{"formula": "Nb7AlB6", "sg": "P-1", "case": "distant pair", "xc": "r²SCAN", "shortest Al–Al distance [angstrom]": 3.897}
{"formula": "Ba6Cu3Al2Ga19", "sg": "C2", "case": "middle dopant pair", "xc": "r²SCAN", "shortest Al–Al distance [angstrom]": 4.384}
{"formula": "AlPt13Pd2", "sg": "Amm2", "case": "close pair", "xc": "r²SCAN", "shortest Al–Al distance [angstrom]": 2.978}
{"formula": "AlIn8As9", "sg": "Cm", "case": "middle dopant pair", "xc": "HSE", "shortest Al–Al distance [angstrom]": 6.062}